First-principles data

Crystal; Symmetry; System; Method; Result
LaZrScSi; C2/m; 2 + 2 superlattice; DFT (r2SCAN); "average distance d_avg from Zr to the 10 nearest atoms 3.101 Å; average distance d_avg from Sc to the 10 nearest atoms 3.163 Å"
orthorhombic ZrTaSiGe3; Pmm2; superlattice, 1/1 stacking; DFT (r2SCAN); average distance d_avg from Zr to the 10 nearest atoms 2.940 Å